First-principles data

Task: estimate the HSE06 result for a defect pair of a nitrogen-on-oxygen substitution and an interstitial copper atom (N_O–Cu_i) in α-alumina (R-3c) (charge +3, spin 3/2, about C1 symmetry, nucleus: O with 4 Al at 1.89 to 2.17 Å and 1 Cu at 1.93 Å, 2.75 Å from the atom with the most spin).
Answer: isotropic hyperfine interaction with the oxygen-17 nucleus -14.7 MHz, uniaxial hyperfine constant b of the oxygen-17 nucleus (A∥ = a + 2b) -9.13 MHz, N↑ − N↓ in the atom's Voronoi cell 0.154 electrons, PAW-sphere s spin population of the atom 0.006 electrons and net p-electron spin within the atom's projector augmented-wave sphere 0.135 electrons

Task: estimate the HSE06 result for Ca on Hf's site next to Sn on Hf's site in monoclinic HfO2 (P21/c) (charge -1, spin 1/2, about C1 symmetry, nucleus: O with 1 Sn at 2.00 Å, 1 Hf at 2.09 Å, 1 O at 2.16 Å and 1 Ca at 2.44 Å, with the most spin) (remark: this charge is never the stable one).
Answer: isotropic hyperfine interaction with the oxygen-17 nucleus -47.4 MHz, uniaxial hyperfine constant b of the oxygen-17 nucleus (A∥ = a + 2b) -79.3 MHz, N↑ − N↓ in the atom's Voronoi cell 0.492 electrons, PAW-sphere s spin population of the atom 0.009 electrons and net p-electron spin within the atom's projector augmented-wave sphere 0.419 electrons